{"compound": "amorphous oxide with a metal composition of In:Ga:Zn = 2:3:1", "system": "Ga atom (bonded to 5 O; 2.64 Å from the defect) at interstitial H (charge -1; as a hydroxyl; nearest metals In at 2.3 Å, Ga at 2.5 Å, Ga at 2.6 Å, Ga at 2.7 Å and Zn at 3.0 Å)", "method": "DFT-r2SCAN", "remark": "such values missed their lab check; a learned potential made the glass; metals trap two of the electrons, and in HSE06 such forms are almost never as stable as charge +1; includes a lasting rearrangement of the glass", "quadrupole coupling C_Q of ⁷¹Ga [MHz]": -15.9, "field-gradient asymmetry η": 0.52}
{"compound": "gas-phase ion-pair formation e⁻ + CoCp(CO)(CNMe) → Co(CO)(CNMe)⁺ + Cp⁻ + e⁻", "system": "CNMe: methyl isocyanide", "method": "ωB97M-V//ωB97X-D3(BJ)", "remark": "not checked against measurements", "thermochemical threshold energy at 0 K [eV]": 6.99}
{"compound": "initially bare amorphous HfO2, with O replaced by 2 Cl at 2.5 per nm²", "system": "recoil ejection of HfCl4 from the surface, kick along the outward normal to the group HfCl4 as a whole with ligands that it shared with its neighbours, which has 2 Hf-O and 4 Cl-Hf bonds to the surface and whose Hf lies 2.38 Å below the highest atom, 1.19 nm² cell at 0 K, one trajectory after a recoil of 12.88 eV", "method": "r²SCAN molecular dynamics", "remark": "may be off, as the trajectory didn't conserve energy well; a learned potential made the glass", "greatest force pulling the HfCl4 back [eV/Å]": 7.39, "rise of the HfCl4 at the greatest force [Å]": 0.75, "angle of its flight from the normal (as the HfCl4 comes clear) [degrees]": 8, "kinetic energy of its lateral motion (as the HfCl4 comes clear) [eV]": 0.01, "kinetic energy of its rotation and vibration (as the HfCl4 comes clear) [eV]": 1.26, "kinetic energy of the slab (as the HfCl4 comes clear) [eV]": 1.36}
{"compound": "AlN", "system": "Co_Al defect, net spin 4 μB at charge 0 and 3 μB at charge -1", "method": "HISS", "remark": "such barriers missed their lab check, and real ones can be far lower", "Marcus capture barrier (hole capture at charge -1) [eV]": 0.78}
{"compound": "α-cristobalite SiO2(101) with 4.9 single silanols per nm²", "system": "band of the O-H stretch of weakly hydrogen-bonded OH bonded to Hf and Si (mixed with the O-H stretch of weakly hydrogen-bonded OH bonded to Si; one mode per cell) at the reacting site after the step O-HfBr3* + H → O-HfBr2* + HBr (earlier: HfBr4 binds at O-H and loses Br as HBr), 1.6 nm² cell", "method": "r²SCAN+rVV10", "remark": "such values missed their lab check in r2SCAN+rVV10; the product may have lower forms; rough for a hydrogen-bonded group", "anharmonic wavenumber (Morse estimate) [cm-1]": 3354}
{"compound": "bare W(110)", "system": "Si atom (bonded to H, and to 3 W of the surface) of intact adsorbed SiH4, coverage 0.88 per nm²", "method": "r²SCAN ΔSCF on r²SCAN+rVV10 geometries", "remark": "not checked against measurements; partly dissociated, with a bond stretched by over 18%; at best metastable, as a reacted form is lower", "core-level Si 2p3/2 binding-energy shift (relative to Si bonded to 4 H in gaseous SiH4, after adding the adsorbate-free surface's work function) [eV]": -2.00, "initial-state part of the Si 2p3/2 shift (relative to Si bonded to 4 H in gaseous SiH4, after adding the adsorbate-free surface's work function) [eV]": 1.59, "final-state (screening) part of the Si 2p3/2 shift (relative to Si bonded to 4 H in gaseous SiH4, after adding the adsorbate-free surface's work function) [eV]": -3.59}
{"compound": "substitutional Ni on the Ru site at the Σ5(210)[001] symmetric tilt grain boundary of CsCl-type RuAl", "system": "2.51 solute atoms per nm²", "method": "LAK + Landauer transport", "remark": "the same calculation in r2SCAN missed its lab check on pure metals' clean boundaries; the solute hardly binds there; the solute's site lies off the boundary plane; may not be converged", "specific resistance added to the clean boundary's [fΩ m²]": 0.42, "specific resistance [fΩ m²]": 2.37, "mean electron reflection probability [%]": 75.9, "Landauer conductance per area [×10¹⁵ S/m²]": 0.3206}
{"compound": "the gas-phase ligand exchange Si(CH2CH3)(CH3)3 + Zn(C2H5)2 → Si(CH2CH3)2(CH3)2 + Zn(C2H5)(CH3)", "method": "ωB97M-V//ωB97X-D3(BJ)", "remark": "not checked against measurements", "activation enthalpy at 298 K (from separated reactants, singlet path) [kJ/mol]": 200.8}